Computed values

We ran HSE06 on a Si dangling bond (three C back bonds) near the interface of SiO2 with the polar faces of 4H-SiC (0.8 Å into the 4H-SiC from interface 1, the Si face, (0001), of 4H-SiC against SiO2, total charge 0, reaction: Si• + H2S → Si-SH + H) (remark: one path at one site in one model; more than one step, with one saddle converged; not checked against measurements) and found that its energy of the transition state with respect to the neutral dangling bond plus free H2S is 2.51 eV. We ran r2SCAN on a Si dangling bond bonded to two O atoms and one Si atom near the interface between SiO2 and Si(110) (1.4 Å into the amorphous SiO2 from interface 1, total charge 0, reaction: among the atoms of Si• + H2S, a step that breaks S-H and forms Si-H) (remark: one path at one site in one model; a more direct path may be much lower; not checked against measurements) and found that its energy of the transition state with respect to the neutral dangling bond plus free H2S is 0.74 eV.